DFT results

## amorphous indium zinc oxide with an atomic In:Zn ratio of 2:1, In atom (bonded to 5 O at 2.05 to 2.27 Å), defect-free, quenched sample 8
HSE06 on r2SCAN geometries results
remark: such values missed their lab check, which had only other elements; a learned potential made the glass
quadrupole coupling C_Q of ¹¹⁵In: 194 MHz

## clean 2×1 reconstruction of Si(001), using a four-dimer slab cell, neutral Al atom on Si's site, 1.18 nm² cell
r2SCAN+rVV10 results
remark: includes a rearrangement of the surface
mean length of the Al atom's bonds to the host (in the second atomic layer): 2.48 Å

## reaction Ir(EtCp)(chd)* → Ir(cyclo[CH2CHCHCHCHCH])(EtCp)* + H* on Ir(111) precovered with 5.0 O per nm², 1.61 nm² cell, chd: 1,3-cyclohexadiene
rev-vdW-DF2 results
remark: this method missed its lab check on clean surfaces' barriers; any barrier to entering the layer is left out
energy of the transition state relative to the gas-phase reactant: -0.81 eV

## F interstitial in low-density amorphous InGaZnO4 (4.75 g/cm³), at a site where it rests at charge -1 as a fluoride ion, with F bonded to Zn at 1.93 Å, In at 2.25 Å, Fermi level at the conduction band minimum, against ½F2
HSE06 (relaxed in HSE06) results
remark: a learned potential made the glass; not checked against measurements; one site in one model
formation energy (charge -1): -3.78 eV